BaGaTaO5 [C2/c], (010) surface, 9.4 Å film / DFT-HSE06 / calculated lowest direct bandgap 2.865 eV
TeAsCl [P3m1], sheet, 2 layers / HSE06+D3(BJ) / calculated lowest direct bandgap 1.073 eV / directionally averaged hole effective mass (harmonic mean) 0.786 m₀
BaIr2B2 [I4/mmm], (101) surface, 7.4 Å film / DFT-HSE06 / work function Φ 4.3 eV
K2UO4 [I4/mmm], (001) facet, 19.8 Å film / r2SCAN+D3(BJ)-ATM / IP 4.2 eV
TaVCo [Ima2] / SOGGA11 / enthalpy of formation -0.2 eV atom⁻¹
InGa3Te3Se [Cm] / PET-OMat-S+D3(BJ) (machine-learned potential) / V/N 30 A^3/atom
triclinic CaGe2O5, Hf at the Ca position (Hf_Ca), 1 in 4 / rev-vdW-DF2 (remark: doubtful: it includes the strain energy of another functional's geometry) / substitution energy E_sub 1.0 eV
Pt2Cu3Al2 [R3m], (11-20) facet, 5.5 Å film / DFT-r2SCAN / work function Φ 4.5 eV
Zn2Sn2PBiSb2 [C2] / WC / D(E) averaged from about 0.4 eV below to about 0.4 eV above EF 0.077 states/eV per atom
MgPbSnSe3 [P3m1], (11-20) facet, 4.1 Å film / DFT-PBEsol / IP 5.1 eV
TiRu2Ni2Al3 [Amm2] / DFT-PBEsol / D(E) averaged from about 0.4 eV below to about 0.4 eV above EF 0.455 states/eV per atom / Hill-averaged shear modulus GH 90.65 GPa / Young's modulus (Voigt–Reuss–Hill average) 235.9 GPa / ν (Hill average) 0.301
Zr2TiC [P-6m2], N at the C position (N_C), 1 in 8 / r2SCAN+SOC (remark: doubtful: the average over energy may be far from the value at the Fermi level itself, and can even change the other way) / D(E) averaged from about 0.4 eV below to about 0.4 eV above EF 0.779 states/eV per atom